First-principles data

Within hybrid DFT (HSE06), rhombohedral PbCdTe2 in R-3m is found to have a calculated min. direct gap of 1.44 eV and a calculated electronic band gap Eg with SOC included of 0.00 eV. orthorhombic Zn2TaN3 in Cmc21 was studied in DFT (r2SCAN), where its ΔHf equals -0.7 eV/atom. tetragonal PbMgGa2N4 in I-42m was studied in DFT (r2SCAN), where its net magnetization equals 0.0 Bohr magnetons per atom. Within DFT (r2SCAN), the (120) orthorhombic AgZn2GaO4 surface in Pmn21 is found to have a specific surface energy of 0.9 J/m2. The (001) surface of Ag2ZnSnS4 in I-42m was studied in DFT (r2SCAN), where its ionisation energy equals 5.3 eV. rhombohedral TlNi3S3 in R-3 was studied in DFT (r2SCAN), where its rigidity modulus equals 21 GPa and its tensile modulus equals 57 GPa. rhombohedral TmBiO3 in R3c was studied in DFT (r2SCAN), where its ion-clamped dielectric constant (r²SCAN) equals 4.93. Measurements on TiF3 (R-3c) find a formation enthalpy of -1436.2 kJ/mol (298 K). Within r2SCAN+U, monoclinic titanium(III) fluoride in C2/c is found to have a ΔHf of -3.7 eV/atom. the (001) tetragonal Ca5Si3 surface in I4/mcm was studied in DFT (r2SCAN), where its electron work function equals 3.9 eV. Within r2SCAN+rVV10, interstitial Ar in Mg2TeSe in R3m is found to have a binding energy (BE) of one additional Ar atom of -1.87 eV, a relaxation volume of one Ar interstitial of 24.1 Å^3 and a change in total magnetic moment of the cell on adding one Ar atom of 0.00 Bohr magnetons. triclinic In4Sn3O12 in P-1 was studied in DFT (r2SCAN), where its bulk modulus K equals 181 GPa. Within DFT (r2SCAN), La27MnIr17 in P1 (remark: the magnetic order is undecided) is found to have a net magnetization of 0.0 Bohr magnetons per atom. B2 osmium monosilicide was studied in DFT (LDA), where its rigidity modulus equals 149 GPa and its tensile modulus equals 389 GPa. Within r2SCAN+U with 4 eV on V, the (10-1) monoclinic Li2V3Si3O10 surface in C2/c (on: anion, u: V 4) is found to have an anion-site hydrogen adsorption energy ΔE_ads of 0.96 eV. Within r2SCAN, against HSE06's band edges, the As(S) defect in monoclinic thulium sesquisulfide in P21/m (remark: 4f levels left out) is found to have a donor energy level below the bottom of the conduction band of 0.85 eV, an EA − EV of 1.19 eV and an energy separation between the deepest defect level and the nearest band edge of 0.85 eV. Within DFT (r2SCAN), rhombohedral Er4S3 in R-3m is found to have a ΔHf of -1.9 eV/atom.